Computed values

We ran DFT-LDA on a neutral Pd-site vacancy in Pd2Ge [No. 139] (24-atom cell) and found that its DOS within ~0.4 eV of E_F is 0.398 states/eV per atom.

We ran r2SCAN meta-GGA on substitutional Mg on the Ti site (8-fold site) in Ti5NiSb3 [No. 193] (1 in 20) and found that its DOS within ~0.4 eV of E_F is 0.697 states/eV per atom.

When neutral antisite Mo on the Ta sublattice in TaNb2W4Mo [No. 47] (32-atom cell) is calculated with DFT (PBEsol), the DOS within ~0.4 eV of E_F is 0.501 states/eV per atom.

When a neutral Rh-site vacancy in SrRh4P3 [No. 123] (32-atom cell) is calculated with r2SCAN meta-GGA, the DOS within ~0.4 eV of E_F is 0.403 states/eV per atom.